According to HSEsol, the (100) surface of Pt2Sn [I4/mmm] (5.9 Å film) (remark: doubtful: it includes the strain energy of another functional's geometry) has a surface energy per unit area of 1.58 J/m². At the DFT-HSE06 level, the (100) surface of LiAgMoO4 [I-4] (12.6 Å film) shows a calculated band gap of 4.38 eV.